r2SCAN run on Y7Sc [Fm-3m] finished: number of 4d electrons per yttrium atom in filled states = 2.1, Y 4d-band center vs. EF (occupied states) = -0.99 eV, number of 3d electrons per scandium atom in filled states = 1.6, Sc 3d-band center vs. EF (occupied states) = -0.78 eV